Simulation summary

Calculations on the (V<sub>N</sub> + In<sub>Ga</sub>) complex in wurtzite GaN (space group P6<sub>3</sub>mc) (charge +2, spin 1/2, about Cs symmetry, nucleus: Ga with 4 N at 1.92 to 1.95 Å, 3.22 Å from the atom with the most spin) with r2SCAN on HSE06 geometries yield a ⁶⁹Ga quadrupole coupling constant of 9.03 MHz and a Voronoi spin population of the atom of 0.001 electrons.